DFT results

* orthorhombic Cu5Pt5InPb (Pmmm), 1:1 superlattice: DFT (PBEsol) E_form -0.15 eV atom⁻¹
* tetragonal MgSe (P42/mnm): DFT (PBEsol) E_form -1.19 eV atom⁻¹ [observed: MgSe (phase not stated): formation enthalpy = -272.9 kJ/mol]
* trigonal Ag2Pt (P-3m1): DFT (PBEsol) E_form -0.04 eV atom⁻¹
* orthorhombic TiCu5 (Cmmm): r2SCAN meta-GGA E_form 0.01 eV atom⁻¹
* tetragonal V2MnAl (P42/mmc): PET-OMat-S (machine-learned potential) E_form -0.19 eV atom⁻¹
* BeAlGaTe4 (P1), 2 + 2 superlattice: PET-OMat-S+D3(BJ) (machine-learned potential) E_form -0.33 eV atom⁻¹
* rhombohedral Rb2KCu3AsP (R3m): HSE06 hybrid DFT E_form -0.37 eV atom⁻¹
* orthorhombic TiMnV4Mo2 (Pmmn), 2:2 superlattice: PET-OMat-S (machine-learned potential) E_form -0.07 eV atom⁻¹
* YLuNi4Sb2 (P-6m2), 1 + 1 superlattice: DFT (PBEsol) E_form -0.62 eV atom⁻¹
* Mn4Fe (I4/m): SevenNet-l3i5 (machine-learned potential) (remark: doubtful: it relaxed to a cell whose proportions differ from the given one's by over 8%) E_form 0.04 eV atom⁻¹
* Ti2W2Co2CuAg (Pm), 1 + 1 superlattice: r2SCAN meta-GGA E_form 0.19 eV atom⁻¹
* Cu3FeSe2S2 (Cmm2), 1 + 1 superlattice: SevenNet-l3i5 (machine-learned potential) E_form -0.26 eV atom⁻¹
* orthorhombic VRh (Cmmm): r²SCAN+SOC E_form -0.44 eV atom⁻¹
* orthorhombic CoNiPdInSb (Pmm2), 1:1 superlattice: GAM (remark: doubtful: it includes the strain energy of another functional's geometry) E_form -0.08 eV atom⁻¹
* rhombohedral CdHgS2 (R-3m): RPA@r²SCAN E_form -0.42 eV atom⁻¹
* orthorhombic MoW3 (Immm): MS0 (remark: doubtful: it includes the strain energy of another functional's geometry) E_form -0.01 eV atom⁻¹
* monoclinic Al2SeSCl2 (Pm): rev-vdW-DF2 E_form -1.33 eV atom⁻¹
* CoNiFe2 (Imm2): r2SCAN meta-GGA (remark: doubtful: it includes the strain energy of another functional's geometry) E_form 0.07 eV atom⁻¹
* hexagonal GdNiGe (P63/mmc): PET-OMat-S (machine-learned potential) (remark: doubtful: it relaxed to a cell whose proportions differ from the given one's by over 8%) E_form -0.74 eV atom⁻¹
* tetragonal K2Au4AsP (I-4), 1:1 superlattice: HSE06 hybrid DFT (remark: doubtful) E_form -0.38 eV atom⁻¹
* Ta2Mo3W3 (Pmmm), 1 + 1 superlattice: PET-OMAD-S (machine-learned potential) E_form -0.09 eV atom⁻¹
* orthorhombic Na2ZnFeF6 (Amm2), 2:2 superlattice: WC (remark: doubtful: it includes the strain energy of another functional's geometry) E_form -2.60 eV atom⁻¹
* LaZnSi (I41md): PET-MAD-S 1.6 (machine-learned potential) E_form -0.72 eV atom⁻¹
* La4MgAgPb2 (P4/nmm), 2 + 2 superlattice: DFT (PBEsol) E_form -0.41 eV atom⁻¹